Simulation summary

crystal  space group  system  theory  remark  result
Ag2S3  Fdd2  -  DFT (LDA)  doubtful: it relaxed to a cell whose proportions differ from the given one's by over 8%  calculated widest gap near the Fermi level 0.311 eV; calculated gap between filled and empty levels 0.311 eV
Sr2PbO4-type cadmium stannate  -  -  DD-r2SCANH  -  calculated widest gap near the Fermi level 2.808 eV; calculated gap between filled and empty levels 2.808 eV
Mo3GeSi5  Imm2  (110) surface, 12.2 Å film  DFT-r2SCAN  -  surface energy 2.5 J/m²
NiCoFe3  -  thin film exposing the (11-20) face, thickness of about 7 Å, with substitution of the outermost Fe by Ru  WC  doubtful  work function 4.3 eV
Nb2HfTi2C5  R3m  neutral missing Hf atom (VHf), 40 atoms per supercell, pure elements as reference  DFT-PBEsol  doubtful: the cell's symmetry or starting geometry may have kept it from a lower structure  formation energy 7.9 eV
Al5GaN6  Amm2  -  DFT-PBEsol  -  lattice constant a 4.225 Å; lattice constant b 3.306 Å; lattice constant c 17.18 Å
Ga2GeO5  Cmcm  -  DFT-HSE06  -  calculated band gap 4.6 eV
Al4Au3PdCa4Ge4  R3m  -  DFT-PBEsol  -  volume 21 Å³ per atom